HSE06 at r2SCAN's lattice run on 4H-SiC (P63mc), C on Si's site next to interstitial C, 4H polytype, charge +1, Cs symmetry finished: d_min(C–C) at the defect = 1.403 angstrom